Calculated properties

ordered Mg0.25Cd0.5Zn0.25Se [P-42m]
functional: PBEsol
bulk modulus: 54 GPa

YTiNbIr2 [I-4m2]
functional: PET-OMAD-S (machine-learned potential)
second-order elastic constant C44: 35.87 GPa
ν (Hill average): 0.371
polycrystalline longitudinal sound velocity: 4.552 km/s
v_t (polycrystal): 2.060 km/s
elastic-constant Debye temperature T_D: 257.6 K